{"compound": "TlIn2PaSe4", "space_group": "P2/m, monoclinic", "method": "r²SCAN+rVV10", "formation energy [eV per atom]": -0.85}
{"compound": "Li8La7Ge10", "space_group": "Cmmm, orthorhombic", "method": "DFT (r2SCAN)", "formation energy [eV per atom]": -0.79}
{"compound": "CsInF4", "space_group": "Pbcm", "method": "DFT (r2SCAN)", "formation energy [eV per atom]": -2.94}
{"compound": "La2ScPd4Al3", "space_group": "P-4m2", "method": "DFT (r2SCAN)", "formation energy [eV per atom]": -0.86}
{"compound": "K3Pr2YS6", "space_group": "C2/m, monoclinic", "method": "r²SCAN+rVV10", "formation energy [eV per atom]": -2.15}
{"compound": "Cu8Au4Ga", "space_group": "Pmm2, orthorhombic", "method": "DFT (r2SCAN)", "formation energy [eV per atom]": 0.02}
{"compound": "Co2FeS4", "space_group": "P4122", "method": "DFT (r2SCAN)", "formation energy [eV per atom]": -0.49}
{"compound": "ScIn2F6", "space_group": "P-1, triclinic", "method": "DFT (r2SCAN)", "formation energy [eV per atom]": -3.08}